We ran PBE+D3 on LiInO2 (I41/amd) (+2% biaxial strain in the (001) plane, other dimensions held) and found that its electron band mass is 0.28 m_0.
We ran PBEsol+D3 on CaMg2Sb2 (P-3m1) (at a pressure of 3 GPa) and found that its electron band mass is 0.30 m_0.
We ran vdW-DF-C09 on InP (+1.5% biaxial strain in (001), no Poisson relaxation) (remark: doubtful: the gap is so narrow that the bands may be inverted) and found that its electron band mass is 0.03 m_0. When unstrained InP (F-43m) is measured, the electron mass is 0.077 m_e (at Γ).
When γ-CuI (F-43m) is calculated with GGA-PBE, the electron band mass is 0.15 m_0. When it is measured, the electron mass is 0.3 m_e (γ, zincblende).
When HfSiC2 (R3m) is calculated with PBE+SOC (remark: doubtful), the electron band mass is 0.60 m_0.
We ran RPBE on InAlPAs (Pmm2) (-0.5% biaxial strain in the (001) plane) and found that its electron band mass is 0.08 m_0.
When ordered Sc0.25Ga0.25Al0.5N (P4mm) is calculated with GGA-PBEsol (remark: doubtful), the electron band mass is 0.22 m_0.
We ran rev-vdW-DF2 on ordered Ga0.5Al0.5N (R3m) (-1.6% (0001) biaxial strain) and found that its electron band mass is 0.24 m_0.
When AlBPSb (P3m1) is calculated with r²SCAN, the electron band mass is 0.26 m_0.
When zinc-blende GaSb (F-43m) (at 2 GPa) is calculated with MS2 (remark: doubtful), the electron band mass is 0.04 m_0. Experimentally, GaSb (cubic (Td), F-43m) at ambient pressure has an electron mass of 0.042 m_e (single crystal).
We ran optB88-vdW on ordered Ga0.5Al0.5P (P-4m2) (+3.6% (110) biaxial strain) and found that its electron band mass is 0.18 m_0.
We ran GGA-PBEsol on GaP and found that its electron band mass is 0.32 m_0. In experiments on it, the electron mass is 0.25 m_e (n-type, cyclotron mass, B along [100], pulsed-field cyclotron resonance).
When KLaTe2 (R-3m) is calculated with GGA-PBEsol, the electron band mass is 0.53 m_0.
When HAlO2 (Pmn21) (-1.5% biaxial strain in the (001) plane) is calculated with PBE+D3(BJ), the electron band mass is 0.39 m_0.
When GaBP2 (P3m1) is calculated with GGA-PBE, the electron band mass is 0.33 m_0.
When zinc-blende CdTe (F-43m) (-3% uniaxial strain along [111], other dimensions held) is calculated with revTPSS, the electron band mass is 0.08 m_0. As measured, unstrained CdTe (F-43m) has an electron mass of 0.096 m_e (298 K, density-of-states).
When GaB3P4 (P-43m) is calculated with LDA, the electron band mass is 0.23 m_0.
When Zr2As2S (P-3m1) is calculated with GGA-PBE (remark: doubtful: the gap is so narrow that the bands may be inverted), the electron band mass is 0.40 m_0.
When cubic BAs (F-43m) (+4.5% uniaxial strain along [111]) is calculated with LDA, the electron band mass is 0.33 m_0.
We ran GGA-PBEsol on BeZnS2 (P-4m2) (uniaxial [100] strain of +0.5%) and found that its electron band mass is 0.40 m_0.
We ran GLLB-SC on α-GeTe (+2% (0001) biaxial strain) and found that its electron band mass is 0.29 m_0.
When antifluorite Li2O (at a pressure of 2.5 GPa) is calculated with LDA, the electron band mass is 0.50 m_0.
We ran WC on rock-salt SrTe (Fm-3m) (+1.6% biaxial strain in the (001) plane) (remark: doubtful) and found that its electron band mass is 0.35 m_0.
When rock-salt KBr (Fm-3m) is calculated with PBE+SOC, the electron band mass is 0.38 m_0. When it is measured, the electron mass is 0.7 m_e (polaron, cyclotron resonance).